Simulation summary

near-interface V_S–Cl defect in an a-SiO2/ML MoS2 stack, within 1L MoS2, 1.5 Å away from interface no. 1 by TASK (remark: one site in one model; one charge is only metastable; the same calculation in HSE06 missed its lab check) -> thermodynamic charge transition level ε(0/-1) relative to the valence band maximum of monolayer MoS2 1.99 eV
O vacancy near the interface of amorphous HfO2 on single-layer MoS2, d = 5.0 Å from interface 2 into a-HfO2, local coordination 3 × Hf by TASK (remark: one site in one model; one charge is only metastable; the same calculation in HSE06 missed its lab check) -> thermodynamic charge transition level ε(+1/0) relative to the valence band maximum of monolayer MoS2 2.73 eV